DFT results

CaZnAg4 in F-43m was studied in MACE-MPA-0 (machine-learned potential), where its vL (polycrystal) equals 3.301 km/s, its vt (polycrystal) equals 1.418 km/s and its Debye temperature derived from elastic moduli equals 174.0 K. tetragonal GeSi3 in P-4m2 (0.5 GPa) was studied in r2SCAN, where its mean atomic volume equals 21 A^3/atom. Within rMS-RPBEl, rhombohedral Mg2SnGeSe6 in R3 is found to have a mean atomic volume of 24 A^3/atom. Within LDA, cubic LiYPtSn in F-43m is found to have a frequency of the lowest Γ-point optical mode (negative values denote imaginary frequencies) of 122.2 cm⁻¹. orthorhombic W4SiC3 in Fmm2 was studied in RPA@r²SCAN, where its WC–WSi mixing energy (P-6m2 endmembers as reference) equals 363.3 meV/atom. Within HSE06, monoclinic Zn5NiO6 in C2/m (sheared by +3% between the [100] and [010] axes) (remark: without LO-TO splitting) is found to have a highest Γ-point phonon frequency of 543 cm⁻¹. rhombohedral magnesium metastannate in R32 was studied in r2SCAN, where its G_VRH equals 88.10 GPa, its Young's modulus (Voigt–Reuss–Hill average) equals 225.2 GPa, its elastic stiffness c11 equals 296.5 GPa, its elastic stiffness c12 equals 123.0 GPa and its elastic stiffness c13 equals 100.4 GPa. Within HSE06, tetragonal LaYV2O8 in I-4m2 (12 GPa) is found to have a calculated band gap of 4.6 eV. rhombohedral La2Ge2Se in R-3m (2 GPa) was studied in r²SCAN+SOC, where its mean atomic volume equals 25 A^3/atom. Within LDA, hexagonal Na2SeS in P63mc is found to have a vt (polycrystal) of 2.222 km/s and a Debye temperature derived from elastic moduli of 264.3 K. Within LDA, cubic LaPtSb in F-43m (at the lattice parameters of LaNiSb) is found to have a calculated band gap of 0.8 eV. Within optPBE-vdW, rhombohedral Ge2BiSbSe6 in R3 (remark: doubtful: the gap is so narrow that the bands may be inverted) is found to have a reciprocal of the direction-averaged inverse hole effective mass of 0.264 m_e. cubic BaSrMg4 in F-43m was studied in r2SCAN, where its λep equals 0.452 and its electronic MFP λe (T = 300 K) equals 4.881 nm. Within CAM-B3LYP+SOC, tetragonal HfThBr8 in I-4m2 (at the lattice parameters of HfThCl8) is found to have a calculated lowest direct bandgap of 6.422 eV. Within r²SCAN+D4, orthorhombic K2NaH2F in Cmcm is found to have a direction-averaged optical dielectric constant of 2.431 and a n∞ (orientational average) of 1.559. Within LDA, triclinic Au2AsPSe8 in P1 is found to have a mean atomic volume of 26 A^3/atom. Within vdW-DF-cx, hexagonal boron nitride in P-6m2 (ε_[0001] = +1%, uniaxial) is found to have a strain energy of 0.137 meV/atom and an axial stress under uniaxial loading (tensile positive) of 0.521 GPa. Within HSEsol, tetragonal CoIrPt8 in P4/m is found to have a density of electronic states g(E) within roughly 0.4 eV on either side of the Fermi level of 0.734 states/eV per atom, a spin polarisation of the electronic states near the Fermi level of -12.44 % and a max. atomic spin moment ms of 2.493 Bohr magnetons. Sc2AgIn in P4/mmm (at 1 GPa) was studied in r²SCAN-L, where its mean atomic volume equals 21 A^3/atom. Within r2SCAN, tetragonal WCuAl in P4/nmm is found to have a mean atomic volume of 14 A^3/atom. Within SCAN+rVV10, rhombohedral Sc2Ti3Ir in R-3m is found to have a formation energy of -0.4 eV per atom. tetragonal MnAlSi in I4mm was studied in PBEsol (remark: without LO-TO splitting), where its highest Γ-point phonon frequency equals 500 cm⁻¹. Within SevenNet-0 (machine-learned potential), tetragonal Ga6P2As3Sb in P-4m2 ((001) in-plane biaxial strain of +3%) (remark: without LO-TO splitting) is found to have a highest Γ-point phonon frequency of 309 cm⁻¹. Within OFR2, trigonal Hf2TiNbN4 in P3m1 is found to have a density of electronic states g(E) within roughly 0.2 eV on either side of the Fermi level of 0.389 states/eV per atom. In in I4/mmm (+2% uniaxial strain along [001]) was studied in BLYP (remark: doubtful), where its strain energy equals 0.465 meV/atom and its axial stress under uniaxial loading (tensile positive) equals 0.103 GPa. Within PET-OMAD-S (machine-learned potential), tetragonal CaAl2Cu4 in I4/mmm is found to have an elastic stiffness c44 of 38.15 GPa, a Poisson's ratio (Hill) of 0.295, a vL (polycrystal) of 5.248 km/s, a vt (polycrystal) of 2.829 km/s and a Debye temperature derived from elastic moduli of 383.9 K. Within r2SCAN, TiSiCSn in R3m is found to have a frequency of the lowest Γ-point optical mode (negative values denote imaginary frequencies) of 73.63 cm⁻¹. Within PBEsol+DMFT, tetragonal W4Rh in I4/m is found to have a largest persistent d-electron local moment in the paramagnet of 0.135 Bohr magnetons, a largest instantaneous d-shell moment m_inst of 1.290 Bohr magnetons and a m*/m_band of 1.049. Within optB86b-vdW, monoclinic Ca2MgPd2 in C2/m is found to have a density of electronic states g(E) within roughly 0.4 eV on either side of the Fermi level of 0.423 states/eV per atom. orthorhombic beryllium silicon nitride (10 GPa) was studied in r2SCAN, where its ε(0) equals 8. Hf2Ti2C in P-3m1 was studied in r2SCAN, where its formation energy equals -0.4 eV per atom. hexagonal PtTiGa in P63/mmc was studied in rev-vdW-DF2, where its density of electronic states g(E) within roughly 0.2 eV on either side of the Fermi level equals 1.048 states/eV per atom.